Simulation summary

BaY3Pd (space group Pm-3m)
functional: WC
mean atomic volume: 33.8 Å3/atom